Simulation summary

Al2CoMn2B2(100) slab in Cmmm, no. 65, 7.1 Å thick film by r2SCAN+rVV10 → net spin moment 0.85 μB per atom
Cu3PtCo in Cm, no. 8 by AM05 → net spin moment 0.32 μB per atom
NdTe3 in Cmcm, no. 63 by rVV10 → net spin moment 0.76 μB per atom
RhSr2BaO5(100) slab in Immm, no. 71, 5.7 Å thick film by DFT (PBEsol) → net spin moment 0.18 μB per atom
M-type GdTaO4 in C2/c, (010) surface, 5.5 Å film by r2SCAN meta-GGA → net spin moment 1.17 μB per atom
CrAl4, (101) film, about 12 Å thick ({215} on the underlying tetragonal axes) by rMS-RPBEl → net spin moment 0.28 μB per atom
CeP2(010) slab in P21/c, no. 14, 6.2 Å thick film by DFT (PBEsol) → net spin moment 0.10 μB per atom
CeLuGa2O6 in R32 by DFT (PBEsol) → net spin moment 0.10 μB per atom
NiCrP(010) slab in Pnma, no. 62, 5.2 Å thick film by HSE06 hybrid DFT (remark: not the ground state) → net spin moment 1.08 μB per atom
Al4CoRu3, slab cut parallel to the (100) plane, thickness ≈ 8 Å, indexed as {110} in the underlying cubic cell, Ni substituted for the outermost Al by HSE06 hybrid DFT → net spin moment 0.79 μB per atom
In2WMoO8 in P-1, no. 2 by BLYP → net spin moment 0.13 μB per atom
Ni3Mg(10-10) slab in P63/mmc, no. 194, 8.9 Å thick film by DFT-LDA → net spin moment 0.27 μB per atom
Ru2HoSi2 in I4/mmm, no. 139 by HSE03 → net spin moment 0.82 μB per atom
Rb2IrO2F4 in C2/m, (110) surface, 10.3 Å film by DFT (PBEsol) → net spin moment 0.11 μB per atom
ZnNi4O5, slab cut parallel to the (001) plane, ~7 Å thick ({110} of the parent cubic lattice) by PBEsol+U (remark: not the ground state) → net spin moment 0.80 μB per atom
double perovskite RhLa2MgO6(010) slab, 8.4 Å thick film by r2SCAN meta-GGA → net spin moment 0.10 μB per atom
Co2PtNi3 in Amm2, (010) surface, 6.4 Å film by DFT (PBEsol) → net spin moment 1.06 μB per atom
ReTl2Cl2Br4(001) slab in C2/m, no. 12, 5.9 Å thick film by r2SCAN meta-GGA (remark: not the ground state) → net spin moment 0.33 μB per atom
FeF2 in C2/m by HSE03 (remark: not the ground state) → net spin moment 1.33 μB per atom; vs lab value: FeF2 (amorphous): saturation moment per atom = 1.3 μB (film, approximate; saturated at high field, below 21 K, magnetization)
Hf3VTe8 in R-3m by rev-vdW-DF2 (remark: doubtful) → net spin moment 0.00 μB per atom
monoclinic wolframite-type WCuO4(010) slab, 16.6 Å thick film by DFT (PBEsol) (remark: not the ground state; doubtful: two programs disagree under PBEsol) → net spin moment 0.16 μB per atom
V3TiO6 in R3, no. 146 by OFR2 → net spin moment 0.70 μB per atom
Mn5VNb4(110) slab in P4/mmm, no. 123, 6.3 Å thick film by r2SCAN meta-GGA (remark: doubtful) → net spin moment 0.65 μB per atom
Zn2Ni6Pt(100) slab in C2/m, no. 12, 11.3 Å thick film by vdW-DF → net spin moment 0.27 μB per atom